Calculated properties

- bare W(110) versus amorphous Si2N2O with 1.7 NH2, 3.4 OH and 3.4 NH per nm², initial uptake of tetrakis(dimethylamido)hafnium with no inhibitor, precursor at 10 Pa: transition-state theory on rev-vdW-DF2//r²SCAN+rVV10 (no better than guessing on published processes) (remark: this method missed its lab check on sticking probabilities; first steps on ideal surfaces, not a film's selectivity; one patch of a glass that a learned potential made; the slab has a lower form; this approach missed its lab check on selectivity; uptake on W(110) may be too high) log10 of the uptake rate ratio of W(110) to Si2N2O at 150 °C 2.5, log10 of the uptake rate ratio of W(110) to Si2N2O at 250 °C 4.5, log10 of the uptake rate ratio of W(110) to Si2N2O at 350 °C 5.9